DFT results

Crystal	Symmetry	System	Method	Result
Zr3MoIr2	Cmmm	on the lattice of Ti3MoIr2	DFT (r2SCAN)	average nearest-neighbor distance 2.677 Å; ⟨dNN⟩ (Zr site, 8-fold coordination) 2.689 Å
TiAuAl	F-43m	at the lattice parameters of HfAuAl	hybrid DFT (HSE06)	calculated band gap Eg 0.97 eV
ordered Cd₀.₇₅Zn₀.₂₅S₀.₇₅Te₀.₂₅	P3m1	-	PBE0	calculated band gap Eg 1.29 eV
PtIr2Si4	R-3m	at 3 GPa	rev-vdW-DF2	mean atomic volume 15.5 Å3/atom
Cd₃Zn₃S₂Te₄	Cm	-	DFT (PBEsol)	G_VRH 18.43 GPa; VRH-averaged elastic modulus E 49.20 GPa; isotropic Poisson ratio (VRH) 0.335; polycrystalline longitudinal sound velocity 3.662 km s⁻¹; polycrystalline transverse sound velocity 1.825 km s⁻¹; Debye temperature derived from elastic moduli 201.5 K
TaNbCu₃Ti₃	P4mm	-	DFT (PBEsol)	elastic stiffness constant C33 205.9 GPa; elastic stiffness constant C44 60.38 GPa; isotropic Poisson ratio (VRH) 0.378
Ta₂NbIn	P4/mmm	-	DFT (PBEsol)	heat of formation 0.02 eV atom⁻¹
Li₂O (lithia)	P4₂/mnm	uniaxial strain ∥ [100]: -1.5%	PBEsol+D3(BJ)	strain energy -0.073 meV/atom; uniaxial stress σ (positive in tension) 0.020 GPa
ScTe	P63/mmc	-	DFT (r2SCAN)	frequency of the lowest Γ-point optical mode (negative values denote imaginary frequencies) 75.03 1/cm
Co₄Pt	I4/m	-	DFT (PBEsol)	calculated band gap Eg 0.00 eV
Hf2ZrN2	R3m	-	DFT (PBEsol)	mean atomic volume 13.8 Å3/atom
La₃Hf₂ScGa₆	Cmmm	-	HISS	electronic density of states near the Fermi level (within about 0.4 eV) 0.543 states/eV per atom
LuZr3N4	Pm-3m	-	LAK	mean atomic volume 12.6 Å3/atom
TaNb2Ru	F-43m	on the lattice of TaV2Ru	DFT (r2SCAN)	average nearest-neighbor distance 2.653 Å; ⟨dNN⟩ (Nb site, 8-fold coordination) 2.653 Å
Ti₄CoNi₇	P2/m	-	hybrid DFT (HSE06)	calculated band gap Eg 0.00 eV
Nb₃Zn	Pm-3n	-	BEEF-vdW	heat of formation 0.02 eV atom⁻¹